Task: estimate the LAK on r2SCAN geometries result for an O atom (neighbours Ga at 1.86 Å (which has 3 O), Zn at 1.93 Å (4 O), In at 2.15 Å (5 O); 2.1 Å from the defect) at an O vacancy (charge 0; the missing O was bonded to 3 Ga; nearest metals Ga at 1.7 Å, Ga at 1.9 Å, Ga at 2.4 Å, Ga at 2.8 Å and Zn at 3.3 Å) in InGaZnO4 (amorphous, quench rate = 3 K/ps) (remark: such values missed their lab check; a learned potential made the glass).
Answer: electric quadrupole coupling constant C_Q of the O-17 nucleus 4.68 MHz and EFG asymmetry parameter η 0.31

Q: What does ωB97M-V//ωB97X-D3(BJ) give for the gas-phase reaction Si(CH3)3(NHSi(CH3)3) + Si(OH)3(Si(OH)3) → Si(CH3)3(Si(OH)3) + Si(CH3)3(NHSi(OH)3) (second reactant: a molecular model of an oxygen vacancy, which is an Si-Si bond; surface modeled: silica) (remark: not checked against measurements)?
A: The H(TS) − H(separated reactants) at 298 K on the singlet (S = 0) surface is 102.0 kJ mol⁻¹.

Q: What does rev-vdW-DF2 give for C2(ads) → 2 C(ads) on CoAl(110) (Al/Co termination) (remark: the saddle has no imaginary mode on a rigid slab; the surface itself rearranges)?
A: The r‡(C–C), breaking bond is 2.00 angstrom and the zero-point energy correction to the forward activation energy is -0.05 eV.

Q: What does r2SCAN+rVV10 give for the reaction Si-C + NH3 → Si-NH2 + H-C of one molecule with one Si-C bond in H-free a-SiO_xC_y with 9 at.% C (cell composition Si42C10O64) (for a representative 1.89 Å bond between the Si under attack (bound to 3 O, 1 C) and the leaving-group C (bound to 4 Si, at 107°, 114° and 117° to the bond)) (remark: barely checked against measurements; the glass is a bond-switching model; other bonds change too; probably about 0.2 eV too low, to judge by coupled cluster on molecules; includes the molecule's move from another atom, where it may react more easily)?
A: The reaction barrier measured from the molecule's most stable state beside the bond is 2.85 eV.

Q: What does r²SCAN give for Ru substituting for Ti in amorphous Ru50Ti50 (averaged over sites) (remark: this method missed its lab check; a learned potential made the glass; only 1 site gave a value; sites were chosen for an easy hop of the host's atom)?
A: The excess activation energy of vacancy-mediated hopping over Ti's own (hop barrier difference less vacancy binding) is 0.28 eV.

Q: What does HSE give for the Si_C defect near the polar-face SiO2/4H-SiC interface (in 4H-SiC, 5.8 Å from interface 2 on the C face (000-1) facing SiO2, bonded to 4 Si) (remark: one site in one model)?
A: The total spin magnetic moment (q = +1) is 1 Bohr magnetons, the shortest bond length of the Si atom, to Si, charge state +1 is 2.166 angstrom, the net atomic charge on the Si atom from IAO population analysis, charge state +1 is -0.11 e and the largest atomic Hirshfeld spin population, on Si, charge state +1 is 0.22 Bohr magnetons.

Task: estimate the scalar-relativistic r2SCAN result for a free pair of neutral calcium and nickel atoms (lowest-lying state found, taken as positive with the positive pole at Ni).
Answer: dipole moment function μ(R) at R = 1.8 Å -4.43 D and dipole moment function μ(R) at R = 2 Å -4.57 D

Q: What does PBEsol (partly with r2SCAN force constants) + T-matrix and Boltzmann transport give for a substitutional Sc impurity at the In site in InP (indium(III) phosphide) (with 1 × 10²⁰ cm⁻³ of charge-neutral defects) (remark: the same calculation in r2SCAN missed its lab check)?
A: The decrease in the lattice contribution to the thermal conductivity at 300 K is 58 % and the increase in thermal resistivity at 300 K is 27 m K/kW.

Q: What does PBE0-D3(BJ)/SMD//B3LYP-D4 give for the splitting of the silicon–hydrogen bond of SiH(SiH3)2–H (a cluster mimicking silicon) by the F⁻ anion in water (4 added explicit waters, c(etchant) = 1 mol/L, along the associative path) (remark: this method missed its lab check)?
A: The activation free energy at 25 °C (largest rise from the reactants or any earlier minimum) is 105.2 kJ mol⁻¹ and the log10 of the per-bond transition state theory rate in s⁻¹ at 25 °C in 1 M etchant is -5.6.

Q: What does HSE06 (relaxed in HSE06) + transition-state theory with r2SCAN prefactors give for V_O defect in amorphous Ga-Zn oxide, Ga/Zn = 1/2 (sample #2, 156 atoms) (remark: a learned potential made the glass; not checked against measurements; corrected for the glass's own relaxation)?
A: The E_a(D) of the defect (q = +2, 100–400 °C) is 1.85 eV and the base-10 logarithm of the diffusivity prefactor D_0 in cm²/s in the +2 charge state, 100–400 °C is -2.2.

Task: estimate the a mean-field microkinetic model on optB88-vdW//rev-vdW-DF2 (worse than guessing on published processes) result for thermal ALD of iridium on the Ir(111) surface by sequential exposure to dicarbonyl(ethylcyclopentadienyl)iridium(I) and HCOOH (doses: 10 Pa for 2 s then 100 Pa for 10 s, with 5 s purges) (remark: this model missed its lab check; the precursor already loosens a ligand as it lands; the model has no sink for the precursor's carbon, so any that stays limits growth; no growth of Ir, with solid C favoured; that may be false, as this functional puts deposition too far uphill).
Answer: net GPC (Ir, 100 °C) 0.11 atoms/nm²

Task: estimate the transition-state theory on HSE06-D3(BJ)//r2SCAN+rVV10 result for the reaction [C2H3O2]* + Ru(acac)2(CO)2 → [C2H3O2]Ru(acac)2(CO)* + CO (Ru(acac)2(CO)2 = bis(acetylacetonato)dicarbonylruthenium) at a full inhibitor layer of acetic acid (bound by AcOH + OH* → C2H3O2* + H2O; 3.4 per nm²), less one molecule per cell, on amorphous SiO2 with 4.1 OH/nm² (1.45 nm² supercell, gas pressure 10 Pa) (remark: not checked against measurements; an unconfirmed saddle; one patch of a glass that a learned potential made; the separated products may be too high; the slab has a lower form; with estimated vibrations).
Answer: base-10 logarithm of the per-site net rate in s⁻¹ at 150 °C, assuming no competing reactions -22.2, base-10 logarithm of the per-site net rate in s⁻¹ at 250 °C, assuming no competing reactions -18.6 and base-10 logarithm of the per-site net rate in s⁻¹ at 350 °C, assuming no competing reactions -16.2

Task: estimate the transition-state theory on r2SCAN+rVV10 result for the reaction HfCp(NMe2)3 → Hf(C5H5)(NMe2)2* + NMe2* (HfCp(NMe2)3 = (cyclopentadienyl)tris(dimethylamido)hafnium) at a full inhibitor layer of N,N-dimethylaniline (bound by PhNMe2 → C8H10N* + ½ H2; 1.9 per nm²) on clean (0001) facet of Ru (1.57 nm² supercell, gas pressure 10 Pa) (remark: not checked against measurements; from a constrained structure, not a true saddle; the final products' energy is unknown; the inhibitors move aside, over an unknown barrier; with estimated vibrations).
Answer: base-10 logarithm of the per-site net rate in s⁻¹ at 150 °C, assuming no competing reactions -31.7, base-10 logarithm of the per-site net rate in s⁻¹ at 250 °C, assuming no competing reactions -27.0 and base-10 logarithm of the per-site net rate in s⁻¹ at 350 °C, assuming no competing reactions -23.7

Q: What does a collision-limit estimate on ωB97M-V//PBE0-D3(BJ) give for the gas-phase reaction In(nPr)3 → In(nPr)2 + nPr (remark: not checked against measurements)?
A: The common logarithm of an upper bound on the high-pressure-limit rate constant in s⁻¹ at 200 °C is -7.0, the common logarithm of an upper bound on the high-pressure-limit rate constant in s⁻¹ at 300 °C is -2.1 and the common logarithm of an upper bound on the high-pressure-limit rate constant in s⁻¹ at 400 °C is 1.4.

Q: What does r2SCAN molecular dynamics give for a PKA on the Ge sublattice of ordered Si0.5Ge0.5 (space group No. 216) (primary knock-on atom with 4 bonds to Si, directed along [0.17 -1 0.01], 48° from head-on with a bonded neighbor, aimed 1.6 Å wide of the Si atom 4.3 Å ahead, 144-atom system at 0 K)?
A: The greatest distance of the primary recoil atom from its original site for an initial kinetic energy of 18.8 eV is 5.69 angstrom and the greatest distance of the primary recoil atom from its original site for an initial kinetic energy of 20.6 eV is 6.13 angstrom.

Task: estimate the HSE06 on r2SCAN+rVV10 geometries result for rock-salt Ga0.75Sc0.25N doped with 4.17 at.% In (cation basis) (cell and ions relaxed to zero stress, single Ga34Sc12In2N48 SQS cell) (remark: the same calculation in r2SCAN+rVV10 missed its lab check).
Answer: energy difference from the wurtzite phase, E − E_wurtzite 533.9 meV per formula unit

Q: What does ωB97M-V//ωB97X-D3(BJ) give for the gas-phase DEA channel Sn(OH)4 + e⁻ → Sn(OH)3⁻ + OH (remark: not checked against measurements)?
A: The thermodynamic threshold energy at 0 K is 0.74 eV.

Task: estimate the BEEF-vdW on rescaled rev-vdW-DF2 geometries result for Ge_Si in WSi2(112) (tetragonal phase, Si termination, depth 0.5 Å) (remark: the same calculation in rev-vdW-DF2 missed its lab check on pure metals).
Answer: substitution energy E_sub (Ge on the Si site, elemental solid reference states) 0.07 eV and impurity segregation energy, E(this site) − E(same site type 4.4 Å deep) -0.70 eV

Q: What does LAK ΔSCF on r2SCAN geometries give for an O atom (bonded to 1 Si at 1.65 Å and 2 Hf at 2.12 to 2.35 Å; bonded to the added Si; 4.4 Å into the amorphous HfO2 from the electrode's outer plane) at Si on Hf's site (3.4 Å into the amorphous HfO2 from the electrode's outer plane) in a stack of a-HfO2/a-SiO2 capacitor with TiN(001) top and bottom electrodes and an extra 1.7 O atoms per nm² (remark: atoms' shifts narrowly missed their lab check; one small model of the interface; includes a wider rearrangement of the stack; the oxide's binding energies are probably too high)?
A: The E_B(O 1s) relative to E_F, calibrated to one measured peak is 531.98 eV.

Task: estimate the r2SCAN+rVV10//rev-vdW-DF2 result for *CCN → *C2 + *N on the Co/Si-terminated CoSi(100) facet (remark: the same calculation in rev-vdW-DF2 missed its lab check; the slab's lower magnetic state isn't used).
Answer: intrinsic activation energy of the surface step, from the adsorbed reactant 1.39 eV

Task: estimate the CCSD(T)//ωB97X-D3(BJ) result for the gas-phase dissociative ionization e⁻ + Mo(O)MeCl → MoMeCl + O⁺ + 2 e⁻ (remark: not checked against measurements; a large triples correction).
Answer: thermodynamic threshold energy at 0 K 20.32 eV

Q: What does ωB97M-V//ωB97X-D3(BJ) give for the gas-phase reaction CH2FI⁻ (weakly bound complex) → CH2F⁻ + I (remark: not checked against measurements)?
A: The dissociation energy D_0 is 2.97 eV.

Task: estimate the transition-state theory on optB88-vdW//r2SCAN+rVV10 result for MoCl5 adsorbed on a full inhibitor layer of acetic acid (bound by AcOH + OH* → C2H3O2* + H2O; 4.1 per nm²) on amorphous TiO2 with 4.1 OH/nm² (supercell area of 1.46 nm²) (remark: not checked against measurements; one patch of a glass that a learned potential made; with estimated vibrations).
Answer: E_a(molecular desorption, 400 °C) in the Arrhenius rate law 1.02 eV, lg(k_des/s⁻¹), molecular desorption, T = 250 °C 8.5, lg(k_des/s⁻¹), molecular desorption, T = 400 °C 10.7 and lg(k_des/s⁻¹), molecular desorption, T = 550 °C 12.1

Q: What does r2SCAN ΔSCF on r2SCAN+rVV10 geometries give for a surface Si atom (bonded to 3 Si, and to Si of the adsorbate; 0.3 Å below the adsorbate-free surface's top heavy atom) beside reacted SiH3Cl (split into SiH3 (on Si) and Cl (on Si)) on bare Si(100) in the p(2×2) buckled-dimer reconstruction (surface coverage 0.85 nm⁻²) (remark: its lab check passed, but had no case like this; other products may be lower)?
A: The Si 2p3/2 core-electron binding energy (CEBE) from the adsorbate-free substrate's vacuum level on a scale anchored to one measured line is 104.37 eV, the silicon 2p3/2 core-electron binding energy shift (ΔCEBE) from the same level in the substrate is 0.12 eV, the initial-state contribution to the substrate-referenced silicon 2p3/2 binding-energy shift is 0.01 eV and the core-hole screening contribution to the Si 2p3/2 BE shift relative to the substrate signal is 0.11 eV.